Computed values

compound  symmetry  method  lowest zone-center optical phonon frequency (negative if imaginary) [1/cm]
Zr3CuAs  Cmcm  PET-MAD-S 1.6 (machine-learned potential)  32.50
tetragonal ordered Sr0.5Ca0.5S2  #125  PET-OMAD-S (machine-learned potential)  68.24